[r2SCAN on r2SCAN+rVV10 geometries] bare cubic TaN(100), distorted, surface Ta atom (bonded to 5 N and H, and to C of the adsorbate; 0.7 Å below the adsorbate-free surface's top heavy atom; one of 2 alike) beside intact adsorbed GaMe3, coverage 0.65 per nm² (remark: the thin slab distorts; the surface is metastable, as it has a lower form): ground-state Bader charge of Ta = 1.84 e, Q_Bader of Ta (final state, incl. core-hole charge) = 1.34 e
[r2SCAN on r2SCAN+rVV10 geometries] clean (110) surface of tantalum, surface Ta atom (bonded to 10 Ta, and to 2 C of the adsorbate; 0.1 Å above the adsorbate-free surface's top heavy atom; one of 2 alike) beside intact adsorbed pyridine, surface concentration Γ = 0.81 nm⁻²: ground-state Bader charge of Ta = 0.38 e, Q_Bader of Ta (final state, incl. core-hole charge) = -0.36 e, peak-to-peak variation of the initial-state tantalum 4f7/2 shift among like atoms = 0.16 eV